Simulation summary

[DFT (PBEsol)] FeRh₄ [I4/m, No. 87] (remark: not the ground state): density of states within about 0.4 eV of the Fermi level = 1.266 states/eV per atom, spin polarisation near the Fermi level = 6.34 %, shear modulus (Hill average) = 139.3 GPa, Young's modulus (Hill average) = 353.8 GPa, elastic constant C11 = 419.4 GPa, elastic constant C12 = 161.1 GPa
[BLYP+SOC] Ti₃MoGe₂ [P4/mmm, No. 123] (remark: doubtful: it includes the strain energy of another functional's geometry): formation energy = -0.27 eV per atom
[DFT (PBEsol)] Hf₂CSn MAX phase: formation energy = -0.85 eV per atom
[Stillinger-Weber (force field)] Hg₃Zn₃Se₄Te₂ [Cm, No. 8], under 0.5 GPa pressure: lowest optical phonon at the zone centre (negative if imaginary) = 49.01 cm⁻¹
[DFT (PBEsol)] BaMg₂Au₂ [I4/mmm, No. 139]: calculated band gap = 0.00 eV
[PET-MAD-S 1.6 (machine-learned potential)] AuAlS₂ [R3̄m, No. 166]: lowest optical phonon at the zone centre (negative if imaginary) = 86.36 cm⁻¹
[HSEsol] TaCo3Zn2 [P4/mmm] (remark: doubtful: the cell isn't fully relaxed): calculated band gap = 0.00 eV
[OFR2] Sr₄IrRu [P4/mmm, No. 123] (remark: doubtful: the cell and its end members may not have kept one structure): energy of mixing from Sr2Ir and Sr2Ru in the Fm-3m structure = -3.957 meV/atom
[vdW-DF2] In₃SbTe₂ [Immm, No. 71], under 1 GPa pressure: density of states within about 0.2 eV of the Fermi level = 0.386 states/eV per atom
[hybrid DFT (HSE06)] InAl₂GaP₂Sb₂ [Pm, No. 6]: calculated smallest direct gap = 0.825 eV, hole mass (harmonic mean over directions) = 0.231 m_e, shear modulus (Hill average) = 36.44 GPa, Young's modulus (Hill average) = 92.11 GPa, Poisson's ratio (Hill average) = 0.264, Vickers hardness (empirical estimate) = 5.503 GPa
[DFT (r2SCAN)] K₂SnPbF₆ [Pm, No. 6] (remark: doubtful: the cell and its end members may not have kept one structure): energy of mixing from KSnF3 and KPbF3 in the P21/m structure = 1.068 meV/atom
[PET-OMat-S+D3(BJ) (machine-learned potential)] MgHgZnSSe₂ [Cc, No. 9]: shear modulus (Hill average) = 17.92 GPa, Young's modulus (Hill average) = 48.52 GPa, highest zone-centre vibration of the computed cell = 350.6 cm⁻¹, energy of mixing from Mg2ZnSSe2 and Hg2ZnSSe2 in the Imm2 structure = 1.812 meV/atom, Poisson's ratio (Hill average) = 0.354, longitudinal speed of sound in a polycrystal = 3.829 km/s